Simulation summary

- matlockite lead chlorofluoride: r²SCAN high-frequency dielectric constant ε∞ 4.34
- Ho2MgTiO6 [P21, No. 4]: r²SCAN high-frequency dielectric constant ε∞ 4.64, lowest optical phonon frequency ω_opt(Γ) 84 cm⁻¹, highest Γ-point phonon frequency including LO–TO splitting 747 cm⁻¹, mean wavenumber of the polar vibrational modes 141 cm⁻¹